{"formula": "SbNS2F6", "sg": "C2/m, #12", "xc": "r2SCAN+rVV10 shifted to the HSE06 gap", "Abbe's number": 7.9}
{"formula": "C22H30CdCl2N10O6S2", "sg": "P-1, #2", "xc": "r2SCAN+rVV10 shifted to the HSE06 gap", "Abbe's number": 4.6}